First-principles data

DFT-r2SCAN gives an In atom (bonded to 5 O and 1 H; to 6 O without the defect; 2.20 Å from the defect) at an O vacancy holding two H (charge +2; as one H on metal and a hydroxyl; the missing O was bonded to 1 In and 2 Ga; nearest metals Ga at 1.7 Å, Ga at 2.2 Å, In at 2.4 Å, In at 3.2 Å and Ga at 3.4 Å) in amorphous oxide of In and Ga in the atomic ratio 3:1 (remark: such values missed their lab check, which had only other elements; a learned potential made the glass; includes a lasting rearrangement of the glass) a ¹¹⁵In quadrupolar coupling constant C_Q of 251 MHz and an EFG asymmetry parameter η of 0.72. DFT-r2SCAN gives an In atom (bonded to 5 O at 2.02 to 2.38 Å) in low-density a-InGaZnO4 model with ρ = 4.75 g·cm⁻³ (undefected host, quenched structure no. 3) (remark: such values missed their lab check, which had only other elements; a learned potential made the glass) a ¹¹⁵In quadrupolar coupling constant C_Q of -366 MHz and an EFG asymmetry parameter η of 0.26. DFT-r2SCAN predicts that an In atom (bonded to 5 O at 2.05 to 2.47 Å) in amorphous In-Ga-Zn oxide (In:Ga:Zn = 3:1:1) (defect-free, quenched sample 1) (remark: such values missed their lab check, which had only other elements; a learned potential made the glass; the sign means little, as η is near 1) has a ¹¹⁵In quadrupolar coupling constant C_Q of 201 MHz and an EFG asymmetry parameter η of 0.91. LAK on r2SCAN geometries gives an In atom (neighbours O at 2.12, 2.17, 2.19 and 2.22 Å; H at 1.83 Å; nearest metal In at 3.13 Å; 1.83 Å from the defect) at an O vacancy holding one H (charge +1; as H on metal; the missing O was bonded to 3 In; nearest metals In at 2.1 Å, In at 2.3 Å, In at 3.1 Å, In at 3.7 Å and In at 3.9 Å) in am-In2O3 (remark: such values missed their lab check, which had only other elements; a learned potential made the glass; includes a lasting rearrangement of the glass) a ¹¹⁵In quadrupolar coupling constant C_Q of 150 MHz and an EFG asymmetry parameter η of 0.57. DFT-r2SCAN gives an In atom (bonded to 5 O and 1 H; to 6 O without the defect; 2.15 Å from the defect) at an O vacancy holding two H (charge +2; as one H on metal and a hydroxyl; the missing O was bonded to 1 In, 1 Ga and 1 Zn; nearest metals Ga at 1.8 Å, Zn at 2.1 Å, In at 2.1 Å, Ga at 3.0 Å and Zn at 3.6 Å) in non-crystalline In–Ga–Zn oxide with [In]:[Ga]:[Zn] = 2:1:1 (remark: such values missed their lab check, which had only other elements; a learned potential made the glass; includes a lasting rearrangement of the glass) a ¹¹⁵In quadrupolar coupling constant C_Q of -253 MHz and an EFG asymmetry parameter η of 0.87. LAK on r2SCAN geometries predicts that an In atom (bonded to 5 O; 3.58 Å from the defect) at an O vacancy holding one H (charge -1; as H on metal; the missing O was bonded to 1 In and 3 Zn; nearest metals Zn at 1.5 Å, Zn at 1.7 Å, Zn at 1.8 Å, Zn at 2.6 Å and Zn at 2.9 Å) in amorphous oxide of In and Zn in the atomic ratio 1:3 (remark: such values missed their lab check, which had only other elements; a learned potential made the glass; metals trap two of the electrons, and in HSE06 such forms are almost never as stable as charge +1) has a ¹¹⁵In quadrupolar coupling constant C_Q of -115 MHz. DFT-r2SCAN gives an In atom (bonded to 6 O; 3.01 Å from the defect) at interstitial H (charge -1; as H on metal; nearest metals Zn at 1.6 Å, Ga at 1.9 Å, Zn at 2.3 Å, Ga at 2.8 Å and Ga at 3.0 Å) in non-crystalline In–Ga–Zn oxide with [In]:[Ga]:[Zn] = 2:3:1 (remark: such values missed their lab check, which had only other elements; a learned potential made the glass; usually not the lowest form at this charge) a ¹¹⁵In quadrupolar coupling constant C_Q of 115 MHz and an EFG asymmetry parameter η of 0.69. LAK on r2SCAN geometries gives an In atom (bonded to 5 O and 1 H; to 6 O without the defect; 2.15 Å from the defect) at an O vacancy holding two H (charge 0; as two H on metals; the missing O was bonded to 4 In; nearest metals In at 1.9 Å, In at 2.2 Å, In at 2.4 Å, In at 2.4 Å and Ga at 3.4 Å) in amorphous In-Ga-Zn oxide (In:Ga:Zn = 3:1:2) (remark: such values missed their lab check, which had only other elements; a learned potential made the glass) a ¹¹⁵In quadrupolar coupling constant C_Q of 215 MHz. DFT-r2SCAN predicts that an In atom (with a share of the trapped electrons; neighbours O at 2.10, 2.16 and 2.35 Å; nearest metal Zn at 2.76 Å; 2.58 Å from the defect) at interstitial H (charge -1; as a hydroxyl; nearest metals Ga at 2.4 Å, Zn at 2.5 Å, Zn at 2.5 Å, In at 2.6 Å and Ga at 2.8 Å) in non-crystalline In–Ga–Zn oxide with [In]:[Ga]:[Zn] = 1:2:1 (remark: such values missed their lab check, which had only other elements; a learned potential made the glass; metals trap two of the electrons, and in HSE06 such forms are almost never as stable as charge +1) has a ¹¹⁵In quadrupolar coupling constant C_Q of 408 MHz and an EFG asymmetry parameter η of 0.79. LAK on r2SCAN geometries predicts that an In atom (bonded to 5 O and 1 H; to 5 O without the defect; 2.12 Å from the defect) at interstitial H (charge -1; as H on metal; nearest metals In at 1.8 Å, In at 2.1 Å, Zn at 2.2 Å, Zn at 2.8 Å and Ga at 3.0 Å) in non-crystalline In–Ga–Zn oxide with [In]:[Ga]:[Zn] = 4:1:1 (remark: such values missed their lab check, which had only other elements; a learned potential made the glass; the structure isn't a minimum in HSE06; usually not the lowest form at this charge) has a ¹¹⁵In quadrupolar coupling constant C_Q of -234 MHz. LAK on r2SCAN geometries gives an In atom (bonded to 6 O; 2.35 Å from the defect) at an O vacancy (charge +2; the missing O was bonded to 2 In and 1 Zn; nearest metals In at 2.3 Å, In at 2.4 Å, Zn at 2.8 Å, In at 2.8 Å and In at 3.1 Å) in non-crystalline In–Ga–Zn oxide with [In]:[Ga]:[Zn] = 2:1:2 (remark: such values missed their lab check, which had only other elements; a learned potential made the glass; the sign means little, as η is near 1) a ¹¹⁵In quadrupolar coupling constant C_Q of -210 MHz. HSE06 on r2SCAN geometries gives an In atom (with a share of the trapped electrons; neighbours O at 2.12, 2.18, 2.31 and 2.33 Å; nearest metal In at 3.03 Å; 3.92 Å from the defect) at interstitial H (charge -1; as a hydroxyl; nearest metals In at 2.6 Å, In at 2.6 Å, In at 2.8 Å, In at 2.9 Å and In at 3.0 Å) in non-crystalline In–Ga–Zn oxide with [In]:[Ga]:[Zn] = 10:1:1 (remark: such values missed their lab check, which had only other elements; a learned potential made the glass; it may ionize in a larger cell; metals trap two of the electrons, and in HSE06 such forms are almost never as stable as charge +1; includes a lasting rearrangement of the glass) a ¹¹⁵In quadrupolar coupling constant C_Q of 203 MHz and an EFG asymmetry parameter η of 0.46. LAK on r2SCAN geometries gives an In atom (bonded to 6 O at 2.09 to 2.50 Å) in amorphous In-Zn oxide (In:Zn = 2:1) (defect-free, quenched sample 1) (remark: such values missed their lab check, which had only other elements; a learned potential made the glass) a ¹¹⁵In quadrupolar coupling constant C_Q of -256 MHz. HSE06 on r2SCAN geometries predicts that an In atom (bonded to 4 O; 3.77 Å from the defect) at interstitial H (charge +1; as a hydroxyl; nearest metals In at 2.5 Å, In at 2.7 Å, In at 2.7 Å, Zn at 2.8 Å and Zn at 3.0 Å) in non-crystalline In–Ga–Zn oxide with [In]:[Ga]:[Zn] = 5:1:6 (remark: such values missed their lab check, which had only other elements; a learned potential made the glass) has a ¹¹⁵In quadrupolar coupling constant C_Q of 324 MHz. DFT-r2SCAN predicts that an In atom (bonded to 5 O; 3.42 Å from the defect) at interstitial H (charge +1; as a hydroxyl; nearest metals In at 2.6 Å, In at 2.6 Å, In at 2.7 Å, In at 2.8 Å and In at 2.8 Å) in amorphous oxide of In and Zn in the atomic ratio 1:1 (remark: such values missed their lab check, which had only other elements; a learned potential made the glass; includes a lasting rearrangement of the glass) has a ¹¹⁵In quadrupolar coupling constant C_Q of -207 MHz and an EFG asymmetry parameter η of 0.75. LAK on r2SCAN geometries predicts that an In atom (bonded to 6 O; 3.83 Å from the defect) at an O vacancy holding one H (charge -1; as H on metal; the missing O was bonded to 1 Ga and 2 Zn; nearest metals Zn at 1.6 Å, Zn at 1.9 Å, Ga at 2.0 Å, Zn at 2.9 Å and Ga at 3.3 Å) in amorphous In-Ga-Zn oxide (In:Ga:Zn = 1:1:2) (remark: such values missed their lab check, which had only other elements; a learned potential made the glass; it may ionize in a larger cell; metals trap two of the electrons, and in HSE06 such forms are almost never as stable as charge +1) has a ¹¹⁵In quadrupolar coupling constant C_Q of -160 MHz.